First-principles data

| compound | system | functional | remark | polarization reversal barrier [meV per formula unit] | end-point energy difference of the switching path (final minus initial) at fixed dopant arrangement [meV per formula unit] | c-axis spontaneous polarization, half the polarization change on switching [μC/cm2] |
|---|---|---|---|---|---|---|
| wurtzite GaN co-doped with Li (12.5% of cation sites) and Ti (25% of cation sites) | zero stress, single Ga30Ti12Li6N48 SQS, homogeneous polarization switching via the nonpolar h-BN-like phase | LDA | not checked against measurements | 152.5 | -4.0 | 124.1 |